We ran rev-vdW-DF2 on r²SCAN+rVV10 geometries on single Re atom on freestanding 1H-MoS$_2$ monolayer with two adjacent S vacancies in the top S layer (remark: the same calculation in r2SCAN+rVV10 missed its lab check; a second code binds it more weakly) and found that its E$_{TS}$ − E$_{free}$ atom for penetration through the sheet is -1.94 eV.
We ran RPBE on r²SCAN+rVV10 geometries on single Al atom on freestanding 1T-SnS$_2$ monolayer with one S vacancy in the top S layer (remark: the same calculation in r2SCAN+rVV10 missed its lab check; may not be converged; the highest hop lies on one face, not in the crossing) and found that its E$_{TS}$ − E$_{free}$ atom for penetration through the sheet is -1.99 eV and its E$_{TS}$ for penetration vs. adatom on the pristine sheet is 1.20 eV.
We ran HSE06+rVV10 on r²SCAN+rVV10 geometries on isolated Mo atom on defective free-standing ML 1H-WSe$_2$ (one V_Se, upper Se sublayer) (remark: the same calculation in r2SCAN+rVV10 missed its lab check; the top is a crossing of two electronic states) and found that its E$_{TS}$ − E$_{free}$ atom for penetration through the sheet is 0.07 eV and its E$_{TS}$ for penetration vs. adatom on the pristine sheet is 0.82 eV.
When single Li atom on freestanding monolayer 1H-MoSe$_2$ with one Mo and its six coordinating Se atoms removed is calculated with RPBE on r²SCAN+rVV10 geometries (remark: the same calculation in r2SCAN+rVV10 missed its lab check; the top is a crossing of two electronic states; the empty opening is metastable), the E$_{TS}$ − E$_{free}$ atom for penetration through the sheet is -3.01 eV and the E$_{TS}$ for penetration vs. adatom on the pristine sheet is -1.92 eV.
When single Ir atom on free-standing monolayer 1H-WSe$_2$ with one Se of the top layer substituted by O is calculated with HSE06+rVV10 on r²SCAN+rVV10 geometries (remark: the same calculation in r2SCAN+rVV10 missed its lab check; the saddle is unconfirmed), the E$_{TS}$ − E$_{free}$ atom for penetration through the sheet is -1.04 eV and the E$_{TS}$ for penetration vs. adatom on the pristine sheet is 1.46 eV.
When one Mo atom on free-standing monolayer 1H-WS2 with O in place of one S of the upper face is calculated with rev-vdW-DF2 on r²SCAN+rVV10 geometries (remark: the same calculation in r2SCAN+rVV10 missed its lab check), the E$_{TS}$ − E$_{free}$ atom for penetration through the sheet is 1.47 eV and the E$_{TS}$ for penetration vs. adatom on the pristine sheet is 2.45 eV.
When a single hydrogen atom on a pristine suspended graphene membrane is calculated with RPBE-D3(0) on r²SCAN+rVV10 geometries (remark: r2SCAN+rVV10 missed the one such barrier measured; partly strain, at r2SCAN+rVV10's lattice constant), the TS energy for crossing the sheet (free-atom reference) is 3.38 eV and the energy relative to ½ H2 (at the transition state for passing through) is 5.67 eV.
When InSe monolayer, free-standing, with one top-side Se point vacancy and one Ti atom is calculated with rev-vdW-DF2 on r²SCAN+rVV10 geometries (remark: the same calculation in r2SCAN+rVV10 missed its lab check), the E$_{TS}$ − E$_{free}$ atom for penetration through the sheet is -3.05 eV and the E$_{TS}$ for penetration vs. adatom on the pristine sheet is -0.96 eV.
When single Sr atom on freestanding pristine monolayer InSe is calculated with RPBE on r²SCAN+rVV10 geometries (remark: the same calculation in r2SCAN+rVV10 missed its lab check; may not be converged), the E$_{TS}$ − E$_{free}$ atom for penetration through the sheet is 0.37 eV.
We ran HSE06-D3(BJ) on r²SCAN+rVV10 geometries on one S atom on free-standing monolayer h-BN with a divacancy (remark: r2SCAN+rVV10 missed the one such barrier measured; bonds of the sheet break open; the top is no saddle, but the path's highest minimum; partly strain, at r2SCAN+rVV10's lattice constant) and found that its TS energy for crossing the sheet (free-atom reference) is -6.88 eV and its energy relative to an adatom on the pristine sheet (at the transition state for passing through) is -6.11 eV.
When GaSe monolayer, free-standing, with one top-side Se point vacancy and one Li atom is calculated with RPBE on r²SCAN+rVV10 geometries (remark: the same calculation in r2SCAN+rVV10 missed its lab check), the E$_{TS}$ − E$_{free}$ atom for penetration through the sheet is -0.75 eV and the E$_{TS}$ for penetration vs. adatom on the pristine sheet is 0.14 eV.
When single Zr atom on free-standing monolayer 1H-MoS$_2$ with one S of the top layer substituted by O is calculated with RPBE on r²SCAN+rVV10 geometries (remark: the same calculation in r2SCAN+rVV10 missed its lab check), the E$_{TS}$ − E$_{free}$ atom for penetration through the sheet is -0.36 eV and the E$_{TS}$ for penetration vs. adatom on the pristine sheet is 2.16 eV.
We ran rev-vdW-DF2 on r²SCAN+rVV10 geometries on one Ca atom on free-standing monolayer 1H-MoS2 with one S vacancy in the upper face (remark: the same calculation in r2SCAN+rVV10 missed its lab check; an electronic state is unsure) and found that its E$_{TS}$ − E$_{free}$ atom for penetration through the sheet is 3.56 eV and its E$_{TS}$ for penetration vs. adatom on the pristine sheet is 4.91 eV.
When single Re atom on freestanding pristine monolayer GaS is calculated with r²SCAN+rVV10 (remark: this method missed its lab check; may not be converged; a second code binds it more weakly; the highest hop lies on one face, not in the crossing), the E$_{TS}$ − E$_{free}$ atom for penetration through the sheet is -0.28 eV.
When one Ga atom on free-standing monolayer 1T-SnS2 with two S vacancies, one in each face and as close as they can be is calculated with HSE06+rVV10 on r²SCAN+rVV10 geometries (remark: the same calculation in r2SCAN+rVV10 missed its lab check; may not be converged), the E$_{TS}$ − E$_{free}$ atom for penetration through the sheet is -1.67 eV and the E$_{TS}$ for penetration vs. adatom on the pristine sheet is 0.53 eV.
We ran rev-vdW-DF2 on r²SCAN+rVV10 geometries on one Ta atom on free-standing monolayer 1H-MoS2 with two neighbouring empty S columns (remark: the same calculation in r2SCAN+rVV10 missed its lab check) and found that its E$_{TS}$ − E$_{free}$ atom for penetration through the sheet is -5.46 eV and its E$_{TS}$ for penetration vs. adatom on the pristine sheet is -2.29 eV.
When lone Ni adatom on a suspended 1H-MoS$_2$ sheet, one layer thick, strained 2% in biaxial tension, with two nearest S vacancies on opposite surfaces is calculated with RPBE on r²SCAN+rVV10 geometries (remark: the same calculation in r2SCAN+rVV10 missed its lab check; the top is a crossing of two electronic states), the E$_{TS}$ − E$_{free}$ atom for penetration through the sheet is -1.95 eV and the E$_{TS}$ for penetration vs. adatom on the pristine sheet is 0.78 eV.
We ran HSE06-D3(BJ) on r²SCAN+rVV10 geometries on one B atom on free-standing monolayer h-BN with a divacancy (remark: r2SCAN+rVV10 missed the one such barrier measured; changing places with one of the sheet's atoms may be far easier; partly strain, at r2SCAN+rVV10's lattice constant) and found that its TS energy for crossing the sheet (free-atom reference) is -10.51 eV and its energy relative to an adatom on the pristine sheet (at the transition state for passing through) is -9.92 eV.
When 1T-SnS$_2$ monolayer, free-standing, with adjacent upper-face and lower-face S vacancies at minimum separation and one W atom is calculated with r²SCAN+rVV10 (remark: this method missed its lab check), the E$_{TS}$ − E$_{free}$ atom for penetration through the sheet is -5.14 eV, the E$_f$ of the penetration transition state (μ_W = bulk W) is 3.22 eV and the E$_{TS}$ for penetration vs. adatom on the pristine sheet is -0.08 eV.
When a single Cr atom on free-standing monolayer 1H-MoS$_2$ doped with O at both S sites of one column is calculated with r²SCAN+rVV10 (remark: this method missed its lab check; the path crosses beside the opening), the E$_{TS}$ − E$_{free}$ atom for penetration through the sheet is 1.42 eV, the E$_f$ of the penetration transition state (μ_Cr = bulk Cr) is 5.17 eV and the E$_{TS}$ for penetration vs. adatom on the pristine sheet is 2.79 eV.
When one Rh atom on free-standing graphene with a four-atom vacancy (one C plus its three nearest neighbours removed) whose 6 rim atoms each carry one H is calculated with r²SCAN+rVV10 (remark: this method missed its lab check), the E$_{TS}$ − E$_{free}$ atom for penetration through the sheet is -2.47 eV, the E$_f$ of the penetration transition state (μ_Rh = bulk Rh) is 3.31 eV and the E$_{TS}$ for penetration vs. adatom on the pristine sheet is -1.08 eV.
We ran RPBE-D3(0) on r²SCAN+rVV10 geometries on a single S atom interacting with a free-standing graphene sheet with one C vacancy (remark: r2SCAN+rVV10 missed the one such barrier measured; partly strain, at r2SCAN+rVV10's lattice constant) and found that its TS energy for crossing the sheet (free-atom reference) is -3.91 eV.
We ran RPBE on r²SCAN+rVV10 geometries on a single Mo adatom on free-standing pristine monolayer 1H-MoS$_2$ under 6% biaxial tensile strain (remark: the same calculation in r2SCAN+rVV10 missed its lab check; may not be converged) and found that its E$_{TS}$ − E$_{free}$ atom for penetration through the sheet is -1.37 eV.
When one K atom on free-standing monolayer 1H-MoTe2 with two Te vacancies, one in each face and as close as they can be is calculated with RPBE on r²SCAN+rVV10 geometries (remark: the same calculation in r2SCAN+rVV10 missed its lab check; the highest hop lies on one face, not in the crossing), the E$_{TS}$ − E$_{free}$ atom for penetration through the sheet is 1.00 eV and the E$_{TS}$ for penetration vs. adatom on the pristine sheet is 1.82 eV.